Simulation summary

Compound & Symmetry & System & observed & Method & Remark & Result \\
\hline
MgInZr8Cu2 & I4/mmm & - & - & r²SCAN-L & doubtful: it includes the strain energy of another functional's geometry & formation energy -0.14 eV/atom \\
zinc-blende CdS & F$\bar{4}$3m, #216 & under biaxial strain of +1% in the (111) plane & unstrained CdS (β, zincblende, F-43m): band gap = 2.5 eV & DD-PBE0 & - & computed band gap 2.02 eV \\
RhSbV & F$\bar{4}$3m, #216 & external pressure of 5 GPa & - & SCAN & - & volume 17.6 Å³/atom \\
Hf$_{2}$OTi$_{2}$ & P$\bar{3}$m1, #164 & with the lattice vectors of Hf$_{2}$Zr$_{2}$O & - & HISS & without LO-TO splitting & highest zone-center phonon 364 cm-1 \\
MoNbSi$_{2}$ & P3m1, #156 & - & - & DFT-PBEsol & - & volume 15.2 Å³/atom \\
La4Pd2Zn2BC & I4/mmm & - & - & r²SCAN+SOC & - & volume 23.3 Å³/atom \\
Ag2Ga2S3Te & C2 & - & - & MACE-MPA-0 (machine-learned potential) & - & formation energy -0.44 eV/atom \\
Ag$_{2}$Sn$_{3}$Sr & P6/mmm, #191 & - & - & DFT-r2SCAN & - & bulk modulus 54 GPa \\
GaS$_{6}$ScZn$_{3}$ & R3m, #160 & - & - & DFT-HSE06 & - & volume 20.5 Å³/atom \\
MnPt$_{2}$ & Immm, #71 & - & - & MACE-MPA-0 (machine-learned potential) & not the ground state & volume 15.1 Å³/atom \\
In$_{2}$LiPtTi$_{2}$ & P$\bar{6}$m2, #187 & - & - & DFT-PBEsol & - & density of states within about 0.2 eV of the Fermi level 0.847 states/eV per atom; shear modulus (Hill average) 43.38 GPa; Young's modulus (Hill average) 115.6 GPa; elastic constant C11 199.5 GPa; elastic constant C12 108.4 GPa; elastic constant C13 62.36 GPa \\
AuBiCu$_{2}$Se$_{4}$ & I$\bar{4}$2m, #121 & - & - & DFT-r2SCAN & - & density 7.117 g/cm³; mean distance to the nearest neighbour 2.466 Å; lattice constant a 5.789 Å; lattice constant c 11.82 Å; mean distance from Cu to its 4 nearest neighbours 2.398 Å; mean distance from Au to its 4 nearest neighbours 2.575 Å \\